- HfTi2Cu4Si4 (Imm2): r²SCAN mean separation ⟨d⟩ between titanium and its 6 closest neighbors 2.732 angstrom
- Hf3TiP5 (#8): r²SCAN mean separation ⟨d⟩ between titanium and its 6 closest neighbors 2.541 angstrom, mean separation ⟨d⟩ between hafnium and its 6 closest neighbors 2.589 angstrom
- Ti7AlO12 (#1): r²SCAN mean separation ⟨d⟩ between titanium and its 6 closest neighbors 2.066 angstrom
- TiRuIr2O8 (#44): r²SCAN mean separation ⟨d⟩ between titanium and its 6 closest neighbors 1.964 angstrom
- ScZrTiNbC4 (Imma): r²SCAN mean separation ⟨d⟩ between titanium and its 6 closest neighbors 2.270 angstrom
- HfTiVTa2C5 (Pm): r²SCAN mean separation ⟨d⟩ between titanium and its 6 closest neighbors 2.219 angstrom, mean separation ⟨d⟩ between hafnium and its 6 closest neighbors 2.247 angstrom